germanium (Ge) (space group #227), tin impurity on a germanium site at a pure-edge Lomer dislocation, Burgers vector 1/2⟨110⟩, line along ⟨110⟩, glide plane (001), core structure: 5/7 ring, one defect per 16.1 Å of line | DFT (r2SCAN) (remark: the crystal between the cell's cores is strongly sheared) | nearest-neighbor distance of Sn in bulk, q = 0 2.59 Å | Löwdin partial charge of Sn in the bulk for the 0 charge state 0.26 e | defect-induced volume change upon relaxation in the bulk, charge 0 11.0 Å^3